Computed values

CrAu3 (P63/mmc)
functional: r²SCAN
total DOS at the Fermi energy calculated with SOC: 0.28 per eV per atom

Ca2Pd4AgSb3 (P-4m2)
functional: r²SCAN
total DOS at the Fermi energy calculated with SOC: 0.46 per eV per atom

YZr4Ir5 (P4/mmm)
functional: r²SCAN
total DOS at the Fermi energy calculated with SOC: 0.71 per eV per atom
cohesive energy including spin-orbit coupling: 6.70 eV/atom

KPdNpTe3 (P21/m)
functional: r²SCAN+rVV10
total DOS at the Fermi energy calculated with SOC: 0.32 per eV per atom

Au2AlSn (P21/m)
functional: r²SCAN
total DOS at the Fermi energy calculated with SOC: 0.31 per eV per atom

Lu5Pd2Sb (I4/mcm)
functional: r²SCAN
total DOS at the Fermi energy calculated with SOC: 0.44 per eV per atom

MnRh2Ir8 (C2/m)
functional: r²SCAN
total DOS at the Fermi energy calculated with SOC: 0.93 per eV per atom
cohesive energy including spin-orbit coupling: 6.00 eV/atom

SrLa2Au2 (P4/mbm)
functional: r²SCAN
total DOS at the Fermi energy calculated with SOC: 1.14 per eV per atom